Relaxed structures from a DFT study of a Si vacancy near the interface of SiO2 on Si0.75Ge0.25(110) strained to Si

They can include metastable forms and reference structures, such as a clean host or a free molecule. Learned potentials proposed many of the starting structures, and made any amorphous part.

A periodic cell (Ge24H6O73Si127, charge -1, net moment 1 μB), relaxed in HSE06:
230
Lattice="10.8886 0 0 0 11.5491 0 -0.1192 0.8476 31.2664" pbc="T T T"
Si 1.494 0.322 0.644
Si 1.498 4.08 0.56
Si 7.924 2.169 0.674
Si 2.847 6.031 0.69
Si 7.951 6.085 0.68
Si 1.457 7.902 0.666
Si 2.721 9.882 0.732
Si 2.896 2.2 0.806
Si 8.065 9.948 0.817
Si 6.618 0.225 0.873
Si 6.672 4.139 0.872
Si 6.7 8.047 0.859
Si -0.009 0.31 2.514
Si 9.486 2.21 2.481
Si 0.006 4.127 2.461
Si 9.486 6.031 2.49
Ge 0.006 7.959 2.582
Si 9.528 9.933 2.629
Si 4.009 6.056 2.725
Si 3.976 9.915 2.716
Si 5.34 0.251 2.801
Si 4.046 2.185 2.81
Ge 5.389 4.135 2.838
Ge 5.379 8.005 2.803
Si 1.222 0.282 4.546
Si 8.148 2.205 4.478
Si 1.276 4.173 4.484
Si 8.192 6.056 4.508
Si 6.777 0.3 4.629
Si 2.655 6.06 4.615
Si 1.288 7.955 4.622
Ge 8.176 9.913 4.611
Ge 2.6 2.209 4.655
Si 6.849 4.143 4.678
Si 6.814 7.955 4.674
Ge 2.629 9.916 4.651
Si 10.838 0.26 6.509
Ge 9.454 2.185 6.486
Ge 10.858 4.167 6.482
Si 4.068 6.059 6.513
Si 9.491 6.108 6.468
Si 5.449 0.271 6.565
Ge 4.065 2.221 6.599
Si 5.457 4.162 6.566
Si 5.419 7.988 6.562
Si 10.856 7.998 6.559
Si 4.071 9.916 6.568
Si 9.504 9.904 6.586
Ge 8.116 6.088 8.418
Ge 1.323 0.283 8.473
Si 6.783 0.282 8.489
Si 2.688 2.237 8.536
Si 8.107 2.208 8.466
Si 1.325 4.125 8.458
Si 6.767 4.126 8.494
Ge 2.702 6.072 8.483
Si 1.331 8.024 8.484
Si 6.738 8.03 8.501
Si 2.733 9.9 8.504
Si 8.138 9.916 8.497
Si 10.824 0.283 10.438
Si 9.47 2.209 10.383
Si -0.039 4.103 10.36
Si 4.069 6.119 10.436
Ge 9.54 6.098 10.388
Si 5.417 8.015 10.438
Si 0.023 8.051 10.442
Si 9.48 9.901 10.429
Ge 5.415 0.298 10.452
Si 4.014 2.231 10.457
Ge 5.409 4.162 10.455
Si 4.034 9.898 10.466
Si 8.139 2.263 12.323
Si 1.31 4.131 12.263
Si 1.347 11.846 12.33
Si 2.686 2.225 12.378
Si 6.782 4.155 12.401
Ge 2.654 6.084 12.352
Ge 8.139 6.108 12.378
Si 6.638 7.968 12.43
Si 1.306 8.063 12.424
Si 2.713 9.939 12.411
Ge 8.118 9.882 12.41
Si 6.812 11.874 12.399
Ge 9.56 2.357 14.238
Si 4.117 2.158 14.26
Si 5.429 4.083 14.315
Si 0.109 4.284 14.252
Si 9.594 6.176 14.265
Si 5.46 11.817 14.308
Ge -0.011 11.886 14.292
Si 5.236 7.912 14.387
Si 0.07 8.064 14.435
Si 4.03 9.937 14.388
Si 9.522 9.909 14.357
Ge 3.798 5.847 14.517
Si 1.9 4.53 15.839
Ge 8.12 6.146 16.14
Si 1.388 0.521 16.212
Si 2.852 2.378 16.194
Si 6.781 4.189 16.229
Si 6.668 8.073 16.231
Si 8.072 9.972 16.201
Si 6.808 11.924 16.243
Ge 8.27 2.312 16.287
Si 2.594 10.103 16.267
Ge 1.593 7.906 16.375
Si 4.722 8.044 17.55
Si 0.526 4.52 17.773
Si 9.656 6.11 17.931
Si 10.017 2.523 17.987
Si 10.783 8.138 18.122
Si 9.464 10.07 18.068
Si 0.051 11.917 18.128
Si 4.197 2.343 18.172
Si 3.882 10.146 18.216
Si 5.446 11.868 18.167
Si 5.677 4.193 18.311
Si 4.849 6.308 19.06
O 1.328 4.592 19.23
H 3.256 2.32 19.332
O 8.812 5.612 19.273
O 9.29 2.968 19.399
O 6.821 3.834 19.455
O 8.605 10.203 19.468
O 6.351 11.61 19.524
O 0.887 11.672 19.533
O 3.117 10.323 19.684
O 3.421 6.082 19.792
Si 8.338 4.184 19.861
O 5.904 6.904 20.176
Si 2.064 5.462 20.378
Si 0.303 7.997 20.413
Si 7.382 10.706 20.367
Si 1.763 10.717 20.5
O 1.122 6.662 20.889
O 1.038 9.348 20.941
O 6.706 9.364 20.99
H 9.889 7.936 21.107
O 8.478 4.252 21.442
Si 6.057 7.94 21.39
O 7.946 11.696 21.518
O 2.426 4.523 21.646
O 1.949 11.508 21.896
O 4.619 8.265 22.072
O 4.909 3.981 22.505
O 6.906 7.149 22.529
O 3.037 2.133 22.602
Si 3.309 3.717 22.705
O 6.566 1.999 22.907
Si 8.769 4.64 22.949
Si 7.628 0.788 22.954
Si 2.042 0.981 23.134
O 9.202 6.201 23.13
Si 6.062 3.409 23.503
O 9.963 3.733 23.522
O 0.654 1.652 23.639
Si 8.083 7.269 23.62
O 8.978 1.282 23.668
O 7.353 4.361 23.711
Si 4.424 8.364 23.665
O 8.367 8.871 23.753
O 6.952 11.176 23.827
O 3.153 9.272 24.016
Si 10.154 2.261 24.162
O 2.94 4.102 24.248
O 4.109 6.882 24.254
O 5.765 8.969 24.355
O 2.652 11.777 24.442
Si 7.183 9.738 24.479
H 0.375 9.215 24.781
O 0.768 10.074 24.928
O 5.342 3.271 24.962
Si 2.368 10.283 24.999
O 7.807 6.832 25.166
Si 3.913 3.803 25.515
O 10.032 2.458 25.78
Si 3.614 6.686 25.781
O 2.01 6.914 25.904
O 7.577 9.987 26.024
O 10.297 7.125 26.154
O 4.04 5.216 26.306
O 9.073 4.852 26.375
Si 8.828 6.448 26.357
H 6.577 0.74 26.543
O 3.285 2.682 26.483
O 2.9 10.056 26.521
O 4.351 7.837 26.627
Si 9.455 3.396 26.965
Si 0.806 7.028 26.967
Si 6.744 10.93 27.055
Si 4.065 9.269 27.321
O 5.322 10.247 27.294
O 8.13 2.792 27.678
O 8.191 7.028 27.716
O 1.414 1.307 27.795
Si 2.683 2.294 27.918
O 1.001 8.321 27.899
O 0.849 5.779 27.961
O 10.516 3.547 28.181
O 7.501 10.958 28.48
O 9.902 12.057 28.579
O 2.203 3.648 28.669
O 9.689 9.467 28.735
O 3.776 1.516 28.824
Si 0.803 4.438 28.827
O 3.831 8.862 28.875
Si 7.464 3.363 29.039
O 7.391 4.958 28.971
Si 0.579 12.137 28.972
O 5.941 2.865 29.127
Si 7.435 6.553 29.051
O 5.928 7.147 29.11
Si 0.361 9.203 29.072
O 1.133 10.625 29.137
Si 8.954 10.857 29.121
Si 4.798 2.084 29.937
Si 4.762 7.981 29.873
O 8.314 6.984 30.349
O 0.712 1.343 30.397
O 8.318 2.926 30.354
O 0.56 4.796 30.384
O 0.482 8.534 30.532
O 3.788 6.971 30.681
O 8.867 10.935 30.725
O 5.502 0.925 30.811
O 3.968 3.057 30.922
O 5.509 9.001 30.873
H 3.548 10.753 30.861
H 5.585 5.03 31.016

A periodic cell (Ge24H6O73Si127, charge -2), relaxed in HSE06:
230
Lattice="10.8886 0 0 0 11.5491 0 -0.1192 0.8476 31.2664" pbc="T T T"
Si 1.495 4.09 0.566
Si 7.953 6.081 0.64
Si 1.49 0.319 0.657
Si 7.922 2.165 0.678
Si 2.846 6.037 0.698
Si 1.451 7.901 0.666
Si 2.719 9.878 0.746
Si 2.888 2.204 0.814
Si 8.05 9.943 0.817
Si 6.61 0.224 0.886
Si 6.671 4.138 0.865
Si 6.694 8.035 0.857
Si 10.876 0.298 2.529
Si 9.481 2.2 2.489
Si 0.003 4.12 2.475
Si 9.474 6.02 2.479
Ge -0.002 7.946 2.585
Si 9.518 9.922 2.633
Si 4.006 6.046 2.736
Si 3.975 9.901 2.731
Si 5.332 0.244 2.815
Si 4.034 2.179 2.823
Ge 5.39 4.125 2.84
Ge 5.383 7.99 2.817
Si 8.144 2.188 4.491
Si 1.264 4.157 4.513
Si 8.188 6.037 4.515
Si 1.216 0.262 4.568
Si 6.768 0.284 4.647
Si 2.65 6.042 4.631
Si 1.277 7.936 4.633
Ge 8.169 9.896 4.627
Ge 2.593 2.194 4.677
Si 6.841 4.125 4.689
Si 6.807 7.935 4.702
Ge 2.627 9.894 4.669
Si 10.833 0.232 6.537
Ge 9.448 2.159 6.503
Ge 10.854 4.142 6.526
Si 4.057 6.034 6.539
Si 9.478 6.08 6.488
Si 5.441 0.247 6.589
Ge 4.052 2.197 6.631
Si 5.45 4.137 6.582
Si 5.417 7.959 6.605
Si 10.846 7.97 6.577
Si 4.066 9.887 6.594
Si 9.492 9.877 6.612
Ge 8.11 6.052 8.45
Ge 1.317 0.246 8.508
Si 6.769 0.252 8.519
Si 8.102 2.176 8.485
Si 1.309 4.095 8.526
Si 6.754 4.092 8.514
Ge 2.697 6.038 8.519
Si 1.317 7.987 8.508
Si 2.724 9.86 8.53
Si 8.125 9.883 8.534
Si 2.675 2.207 8.575
Si 6.727 7.991 8.565
Si 9.472 2.171 10.398
Ge 9.531 6.053 10.428
Si 3.987 2.196 10.51
Si -0.031 4.065 10.461
Ge 5.398 4.117 10.48
Si 4.05 6.074 10.488
Si 0.008 8.01 10.47
Si 5.406 7.97 10.525
Si 4.02 9.848 10.498
Si 9.47 9.865 10.47
Ge 5.387 11.807 10.478
Si 10.823 11.793 10.48
Si 8.137 2.188 12.324
Si 2.66 2.199 12.444
Si 1.248 4.088 12.441
Si 6.797 4.094 12.406
Ge 2.628 6.025 12.403
Ge 8.134 6.059 12.423
Si 2.698 9.886 12.443
Si 1.347 11.799 12.38
Si 6.783 11.829 12.419
Si 6.646 7.926 12.533
Si 1.293 8.011 12.453
Ge 8.11 9.85 12.461
Ge 9.6 2.314 14.197
Si 4.096 2.148 14.326
Si 5.441 4.048 14.306
Si 9.596 6.049 14.293
Si 5.429 11.788 14.333
Si 0.019 7.985 14.439
Si 4.027 9.895 14.414
Si 9.523 9.86 14.407
Ge 0.018 11.827 14.365
Si 0.159 4.208 14.523
Ge 3.846 5.844 14.524
Si 5.245 7.89 14.5
Ge 8.272 2.204 16.201
Si 6.8 4.083 16.211
Ge 8.101 6.079 16.155
Si 6.801 11.832 16.243
Si 1.471 0.495 16.281
Si 2.888 2.443 16.302
Si 8.074 9.892 16.261
Si 2.662 9.996 16.34
Ge 1.531 7.838 16.36
Si 6.658 7.995 16.394
Si 2.448 4.877 16.453
Si 0.514 4.48 17.806
Si 9.973 2.493 17.908
Si 9.653 6.084 17.925
Si 3.997 5.754 18.149
Si 10.773 8.112 18.128
Si 9.483 10.061 18.113
Si 0.065 11.912 18.148
Si 4.252 2.154 18.206
Si 5.615 4.058 18.231
Si 5.483 11.733 18.191
Si 5.165 7.84 18.29
Si 3.97 9.948 18.325
O 9.088 2.961 19.222
O 8.844 5.635 19.311
H 3.333 2.19 19.387
O 1.017 4.493 19.423
O 6.695 4.079 19.489
O 8.657 10.185 19.549
O 6.469 11.68 19.518
O 3.273 5.827 19.643
O 0.895 11.678 19.567
O 3.108 10.264 19.73
Si 8.267 4.213 19.809
O 5.96 7.603 19.76
Si 1.937 5.381 20.408
Si 0.298 7.979 20.416
Si 7.485 10.835 20.422
Si 1.754 10.696 20.515
O 1.152 6.687 20.94
O 0.985 9.352 20.972
H 9.875 7.91 21.092
O 6.735 9.64 21.223
Si 6.097 8.157 21.258
O 8.497 4.129 21.392
O 8.082 11.875 21.516
O 2.356 4.521 21.717
O 1.932 11.479 21.927
O 4.647 8.26 21.994
O 6.968 7.199 22.27
O 4.874 3.982 22.516
O 3.027 2.121 22.608
Si 3.279 3.71 22.723
O 6.55 2.008 22.943
Si 8.758 4.614 22.874
Si 7.652 0.836 22.975
O 9.19 6.178 22.997
Si 2.026 0.979 23.136
Si 6.045 3.431 23.498
O 9.945 3.743 23.522
Si 8.083 7.268 23.457
O 0.631 1.649 23.634
O 7.333 4.396 23.643
Si 4.461 8.354 23.589
O 8.406 8.861 23.647
O 8.951 1.31 23.792
O 6.977 11.16 23.757
O 3.248 9.329 23.966
H 0.424 9.579 24.148
Si 10.158 2.291 24.191
O 4.093 6.892 24.202
O 2.921 4.072 24.275
O 5.831 8.904 24.267
Si 7.224 9.716 24.389
O 2.615 11.777 24.453
O 5.354 3.308 24.975
O 7.814 6.832 25.024
O 0.834 9.847 24.971
Si 2.399 10.259 24.974
Si 3.916 3.814 25.529
Si 3.594 6.701 25.732
O 10.091 2.51 25.807
O 1.993 6.923 25.857
O 7.605 9.959 25.942
O 10.261 7.104 26.138
O 9.002 4.854 26.336
O 4.032 5.245 26.285
Si 8.777 6.455 26.272
O 3.31 2.697 26.516
O 2.905 10.066 26.506
H 6.611 12.259 26.464
O 4.342 7.845 26.579
Si 0.786 7.054 26.917
Si 9.445 3.434 26.966
Si 6.775 10.9 26.978
O 5.348 10.228 27.228
Si 4.077 9.27 27.288
O 8.095 7.026 27.623
O 8.134 2.787 27.677
O 1.401 1.333 27.808
Si 2.675 2.313 27.937
O 0.872 5.815 27.934
O 0.99 8.339 27.861
O 10.486 3.622 28.193
O 7.517 10.938 28.411
O 9.899 12.056 28.582
O 2.186 3.67 28.676
O 9.691 9.462 28.738
O 3.756 1.526 28.85
Si 0.8 4.491 28.82
O 3.847 8.874 28.846
Si 7.461 3.361 29.035
O 7.389 4.955 28.951
Si 7.41 6.553 29
Si 0.575 12.141 28.978
O 5.936 2.862 29.126
O 5.899 7.131 29.094
Si 0.369 9.204 29.054
O 1.136 10.63 29.123
Si 8.946 10.85 29.104
Si 4.794 2.089 29.95
Si 4.751 7.984 29.86
O 8.294 6.995 30.296
O 0.701 1.332 30.411
O 8.31 2.925 30.353
O 0.565 4.844 30.38
O 0.504 8.532 30.513
O 3.766 6.987 30.671
O 8.82 10.935 30.704
O 5.498 0.927 30.818
O 3.97 3.065 30.937
O 5.506 8.993 30.866
H 3.544 10.747 30.872
H 5.581 5.017 31.011

A periodic cell (Ge24H6O73Si127, charge +2), relaxed in HSE06:
230
Lattice="10.8886 0 0 0 11.5491 0 -0.1192 0.8476 31.2664" pbc="T T T"
Si 1.498 0.316 0.636
Si 1.514 4.089 0.56
Si 7.955 6.077 0.633
Si 7.922 2.159 0.662
Si 2.857 6.037 0.68
Si 1.46 7.899 0.658
Si 2.723 9.874 0.728
Si 2.896 2.195 0.799
Si 6.675 4.133 0.849
Si 6.703 8.033 0.842
Si 8.055 9.941 0.801
Si 6.612 0.217 0.866
Si -0.009 0.285 2.51
Si 9.487 2.188 2.474
Si 0.008 4.106 2.465
Si 9.483 6.008 2.472
Ge 0.002 7.934 2.577
Si 9.527 9.91 2.618
Si 4.019 6.037 2.72
Si 3.981 9.89 2.714
Si 5.336 0.231 2.802
Si 4.048 2.169 2.807
Ge 5.398 4.114 2.825
Ge 5.388 7.98 2.801
Si 1.225 0.244 4.542
Si 8.148 2.169 4.471
Si 1.274 4.138 4.498
Si 8.194 6.018 4.502
Si 6.776 0.265 4.629
Si 2.654 6.024 4.609
Si 1.284 7.918 4.619
Ge 2.631 9.874 4.65
Ge 8.175 9.878 4.606
Ge 2.599 2.173 4.654
Si 6.851 4.108 4.672
Si 6.816 7.92 4.678
Si 10.84 0.204 6.509
Ge 9.459 2.132 6.475
Ge 10.86 4.112 6.511
Si 4.071 6.009 6.507
Si 9.492 6.054 6.469
Si 5.448 0.22 6.571
Ge 4.063 2.17 6.599
Si 5.455 4.109 6.558
Si 5.42 7.936 6.575
Si 10.85 7.945 6.562
Si 4.07 9.865 6.572
Si 9.502 9.852 6.584
Ge 8.115 6.016 8.426
Si 8.118 2.14 8.46
Si 2.693 2.168 8.546
Si 1.322 4.052 8.505
Si 6.77 4.055 8.483
Ge 2.689 6.004 8.475
Si 1.318 7.957 8.493
Si 6.742 7.962 8.521
Si 2.727 9.823 8.509
Si 8.136 9.852 8.505
Ge 1.33 11.769 8.47
Si 6.783 11.768 8.498
Si 9.473 2.134 10.381
Si -0.02 4.024 10.444
Ge 5.403 4.056 10.447
Si 4.09 6.028 10.41
Ge 9.547 6.007 10.394
Si 9.492 9.846 10.427
Si 10.84 11.761 10.439
Si 4.003 2.135 10.479
Si 5.425 7.932 10.482
Si 0.005 7.973 10.459
Si 4.025 9.801 10.472
Ge 5.399 11.746 10.456
Si 8.104 2.103 12.294
Ge 2.625 6.004 12.339
Si 1.344 11.737 12.346
Si 2.673 2.118 12.407
Si 1.305 4.016 12.403
Si 6.776 4.035 12.384
Ge 8.146 5.977 12.389
Si 6.755 7.906 12.422
Si 1.295 7.981 12.444
Si 2.717 9.837 12.425
Ge 8.165 9.836 12.431
Si 6.739 11.762 12.434
Ge 4.257 6.013 14.1
Ge 9.506 2.122 14.188
Si 5.418 3.971 14.334
Si 9.56 5.984 14.298
Ge 0.043 11.705 14.336
Si 3.983 2.127 14.355
Si 0 4.048 14.359
Si 0.014 7.872 14.435
Si 5.457 8.016 14.432
Si 9.528 9.782 14.408
Si 4.023 9.862 14.407
Si 5.388 11.792 14.371
Ge 8.043 6.002 16.131
Ge 8.23 2.141 16.226
Si 6.758 4.014 16.232
Si 2.733 2.079 16.344
Si 8.127 9.92 16.283
Si 1.435 11.659 16.291
Si 6.745 11.794 16.286
Si 6.723 8.045 16.432
Si 2.742 9.709 16.401
Si 0.973 3.676 16.486
Ge 1.339 7.709 16.486
Si 1.987 5.532 17.588
Si 10.072 2.507 17.743
Si 9.193 6.52 18.078
Si 9.441 10.155 18.198
Si 5.434 11.746 18.245
Si 0.097 11.921 18.185
Si 4.145 2.15 18.262
Si 5.639 3.973 18.266
Si 10.733 8.191 18.326
Si 4.225 5.854 18.437
Si 5.304 7.935 18.386
Si 3.969 9.925 18.418
O 9.462 3.289 19.038
O 1.388 5.344 19.146
O 6.854 3.873 19.388
O 8.729 5.761 19.399
H 3.267 2.206 19.466
O 6.421 11.729 19.548
O 8.572 10.213 19.578
O 0.984 11.843 19.561
O 3.02 10.197 19.744
Si 8.378 4.204 19.801
O 6.15 7.709 19.793
O 3.717 5.995 20.01
Si 2.213 5.717 20.535
Si 7.439 10.907 20.496
Si 0.335 8.078 20.634
Si 1.741 10.81 20.562
O 0.776 9.586 20.962
O 1.469 7.021 21.116
H 9.948 7.802 21.296
Si 6.128 8.216 21.34
O 6.7 9.727 21.297
O 8.636 4.071 21.353
O 8.071 11.977 21.513
O 2.309 4.581 21.665
O 2.021 11.555 21.936
O 4.645 8.282 21.988
O 6.992 7.226 22.288
O 4.842 4.032 22.464
O 2.98 2.208 22.585
Si 3.249 3.784 22.72
O 6.501 2.032 22.934
Si 8.785 4.616 22.865
O 9.193 6.189 22.942
Si 7.636 0.892 23.008
Si 2.038 1.044 23.178
Si 6.009 3.473 23.464
O 7.317 4.423 23.529
Si 8.106 7.274 23.488
O 0.619 1.669 23.628
O 9.96 3.778 23.554
Si 4.45 8.398 23.601
O 8.419 8.867 23.666
O 7.005 11.177 23.747
O 8.928 1.387 23.801
O 3.246 9.386 23.96
Si 10.166 2.318 24.224
O 4.073 6.932 24.188
O 5.845 8.929 24.234
O 2.901 4.157 24.259
Si 7.238 9.737 24.404
O 2.666 11.852 24.469
O 0.814 10.112 24.812
O 5.33 3.385 24.937
H 0.391 9.264 24.938
O 7.852 6.805 25.028
Si 2.405 10.331 24.976
Si 3.895 3.872 25.524
Si 3.599 6.752 25.735
O 10.12 2.516 25.83
O 1.998 6.99 25.861
O 7.599 9.976 25.954
O 10.288 7.141 26.136
O 9.056 4.865 26.348
O 4.02 5.293 26.287
Si 8.814 6.459 26.292
H 6.655 0.748 26.466
O 3.291 2.739 26.489
O 2.892 10.072 26.501
O 4.375 7.895 26.552
Si 0.803 7.053 26.945
Si 9.468 3.438 26.99
Si 6.779 10.937 26.989
O 5.332 10.297 27.212
Si 4.087 9.308 27.283
O 8.124 7.033 27.631
O 8.143 2.801 27.673
O 1.414 1.335 27.797
Si 2.684 2.322 27.92
O 0.89 5.798 27.925
O 0.994 8.343 27.881
O 10.497 3.612 28.224
O 7.513 10.947 28.425
O 9.906 12.065 28.574
O 2.203 3.666 28.689
O 9.692 9.471 28.737
O 3.779 1.533 28.815
Si 0.817 4.483 28.83
O 3.863 8.888 28.835
Si 7.474 3.368 29.034
O 7.405 4.963 28.965
Si 7.426 6.56 29.001
Si 0.582 12.149 28.966
O 5.952 2.869 29.134
O 5.917 7.143 29.09
Si 0.366 9.215 29.066
O 1.139 10.637 29.138
Si 8.951 10.863 29.1
Si 4.761 7.991 29.845
Si 4.803 2.085 29.93
O 8.308 7.002 30.302
O 0.708 1.344 30.402
O 8.325 2.925 30.353
O 0.58 4.856 30.386
O 0.493 8.536 30.526
O 3.773 6.993 30.659
O 8.838 10.946 30.706
O 5.497 0.919 30.809
O 3.978 3.05 30.932
O 5.505 8.994 30.87
H 3.566 10.739 30.871
H 5.564 5.018 31.015

A periodic cell (Ge24H6O73Si127), relaxed in HSE06:
230
Lattice="10.8886 0 0 0 11.5491 0 -0.1192 0.8476 31.2664" pbc="T T T"
Si 1.496 0.319 0.641
Si 1.503 4.081 0.563
Si 7.928 2.168 0.673
Si 2.853 6.03 0.687
Si 7.957 6.085 0.67
Si 1.463 7.9 0.663
Si 2.726 9.88 0.727
Si 2.896 2.198 0.809
Si 8.065 9.946 0.814
Si 6.622 0.224 0.874
Si 6.679 4.14 0.867
Si 6.704 8.044 0.855
Si -0.004 0.307 2.514
Si 9.493 2.207 2.477
Si 0.011 4.126 2.462
Si 9.491 6.029 2.487
Ge 0.011 7.956 2.581
Si 9.534 9.93 2.628
Si 4.018 6.053 2.722
Si 3.984 9.911 2.711
Si 5.345 0.248 2.803
Si 4.053 2.182 2.811
Ge 5.396 4.132 2.835
Ge 5.387 8.001 2.803
Si 1.23 0.278 4.545
Si 8.156 2.201 4.474
Si 1.284 4.169 4.483
Si 8.201 6.051 4.509
Si 6.786 0.295 4.628
Si 2.662 6.056 4.609
Si 1.294 7.951 4.62
Ge 2.636 9.911 4.645
Ge 8.185 9.91 4.613
Ge 2.607 2.206 4.656
Si 6.857 4.139 4.676
Si 6.824 7.952 4.673
Si 10.849 0.256 6.51
Ge 9.466 2.18 6.478
Ge -0.018 4.16 6.482
Si 4.079 6.055 6.503
Si 9.503 6.101 6.471
Si 5.457 0.265 6.562
Ge 4.075 2.215 6.598
Si 5.465 4.157 6.562
Si -0.023 7.993 6.56
Si 5.428 7.984 6.558
Si 4.08 9.912 6.561
Si 9.516 9.899 6.591
Ge 8.123 6.082 8.419
Ge 1.336 0.28 8.475
Si 6.794 0.276 8.484
Si 2.709 2.228 8.544
Si 8.116 2.202 8.454
Si 1.344 4.117 8.458
Si 6.777 4.118 8.489
Ge 2.716 6.066 8.472
Si 1.347 8.018 8.481
Si 6.749 8.026 8.496
Si 2.745 9.897 8.498
Si 8.148 9.91 8.505
Si 10.827 0.283 10.435
Si 9.475 2.208 10.37
Si -0.031 4.095 10.351
Si 4.092 6.108 10.416
Ge 9.552 6.093 10.389
Si 0.033 8.044 10.436
Si 5.432 8.012 10.434
Si 9.495 9.893 10.44
Ge 5.446 0.284 10.46
Si 4.034 2.218 10.474
Ge 5.429 4.153 10.457
Si 4.05 9.896 10.457
Si 8.151 2.265 12.311
Si 1.3 4.124 12.262
Ge 2.658 6.064 12.31
Si 1.335 11.844 12.334
Si 2.684 2.22 12.387
Si 6.798 4.161 12.408
Ge 8.172 6.11 12.396
Si 6.662 7.963 12.423
Si 1.34 8.054 12.405
Si 2.714 9.953 12.39
Si 6.859 11.86 12.405
Ge 8.175 9.851 12.457
Ge 9.553 2.342 14.23
Si 4.126 2.163 14.259
Si 5.431 4.089 14.314
Si 0.108 4.259 14.265
Si 9.601 6.164 14.322
Si 5.205 7.92 14.325
Si 4.05 9.977 14.342
Si 5.495 11.834 14.292
Ge -0.02 11.873 14.307
Si 9.566 9.848 14.45
Ge 3.79 5.846 14.465
Si 0.177 7.998 14.455
Si 1.91 4.531 15.83
Si 1.366 0.626 16.22
Si 2.894 2.415 16.212
Si 6.768 4.186 16.238
Ge 8.06 6.174 16.177
Si 8.013 9.914 16.249
Si 6.823 11.914 16.234
Ge 8.267 2.313 16.278
Si 6.494 8.055 16.251
Si 2.697 10.32 16.259
Ge 1.73 8.16 16.464
Si 4.364 7.993 17.496
Si 0.526 4.51 17.765
Si 9.664 6.109 17.916
Si 10 2.529 17.979
Si 9.474 10.052 18.071
Si 0.034 11.928 18.134
Si 4.223 2.334 18.205
Si -0.045 8.115 18.159
Si 5.508 11.867 18.184
Si 5.669 4.213 18.324
Si 3.899 10.19 18.263
Si 4.766 6.308 19.06
O 1.305 4.601 19.229
O 8.872 5.646 19.298
H 3.271 2.296 19.353
O 9.268 2.99 19.373
O 6.826 3.924 19.464
O 8.686 10.146 19.515
O 6.484 11.638 19.485
O 0.832 11.653 19.547
O 3.105 10.408 19.699
Si 8.355 4.221 19.87
O 3.411 6.027 19.89
O 5.858 7.033 20.055
Si 2.026 5.422 20.426
Si 7.452 10.709 20.381
Si 0.305 7.984 20.468
Si 1.739 10.734 20.524
O 1.092 6.632 20.93
O 1.078 9.326 20.942
O 6.695 9.402 20.974
H 9.88 7.96 21.131
O 8.508 4.244 21.444
Si 6.041 7.973 21.354
O 8.002 11.699 21.53
O 2.357 4.456 21.672
O 1.893 11.52 21.915
O 4.607 8.266 22.051
O 4.881 3.973 22.491
O 6.91 7.149 22.453
O 3.046 2.1 22.628
Si 3.289 3.688 22.725
O 6.574 2.009 22.872
Si 7.633 0.797 22.959
Si 8.761 4.647 22.956
O 9.19 6.211 23.105
Si 2.019 0.978 23.165
Si 6.048 3.408 23.485
O 9.946 3.746 23.55
Si 8.064 7.276 23.586
O 8.967 1.293 23.697
O 0.643 1.675 23.655
O 7.327 4.379 23.684
Si 4.409 8.361 23.65
O 8.342 8.879 23.712
O 6.93 11.182 23.803
O 3.143 9.274 24
Si 10.144 2.273 24.189
O 4.095 6.879 24.238
O 2.928 4.086 24.261
O 5.759 8.959 24.323
Si 7.167 9.743 24.457
O 2.619 11.76 24.461
O 5.336 3.256 24.944
H 0.33 9.194 24.943
O 0.747 10.054 24.912
Si 2.345 10.259 25.004
O 7.806 6.841 25.137
Si 3.916 3.793 25.521
O 10.032 2.463 25.802
Si 3.616 6.681 25.774
O 2.013 6.908 25.907
O 7.566 9.987 25.999
O 10.297 7.129 26.146
O 4.054 5.213 26.294
Si 8.821 6.455 26.339
O 9.064 4.858 26.366
H 6.588 0.742 26.54
O 3.296 2.677 26.495
O 2.881 10.022 26.519
O 4.364 7.832 26.611
Si 9.446 3.408 26.976
Si 0.804 7.022 26.967
Si 6.741 10.927 27.043
Si 4.068 9.259 27.312
O 5.309 10.257 27.264
O 8.118 2.797 27.677
O 8.179 7.031 27.697
O 1.41 1.306 27.798
Si 2.68 2.29 27.927
O 0.998 8.316 27.897
O 0.842 5.776 27.96
O 10.499 3.556 28.196
O 7.497 10.934 28.467
O 9.897 12.05 28.577
O 2.194 3.645 28.673
O 9.689 9.459 28.734
O 3.77 1.513 28.837
Si 0.797 4.439 28.833
O 3.839 8.857 28.867
Si 7.459 3.367 29.041
O 7.397 4.961 28.973
Si 7.439 6.556 29.042
Si 0.573 12.133 28.972
O 5.934 2.872 29.13
O 5.932 7.147 29.109
Si 0.361 9.198 29.072
O 1.13 10.621 29.138
Si 8.949 10.847 29.115
Si 4.797 2.085 29.942
Si 4.765 7.979 29.87
O 8.321 6.99 30.339
O 0.706 1.337 30.4
O 8.315 2.923 30.352
O 0.561 4.801 30.39
O 0.485 8.529 30.533
O 3.79 6.969 30.678
O 8.859 10.93 30.72
O 5.505 0.927 30.814
O 3.971 3.059 30.93
O 5.508 8.998 30.876
H 3.556 10.751 30.859
H 5.585 5.028 31.018
